DFT results

According to DFT-r2SCAN, hexagonal Cu$_{3}$AsSe$_{2}$ (P$\bar{6}$m2, no. 187) has an E$_{form}$ of -0.10 eV atom⁻¹.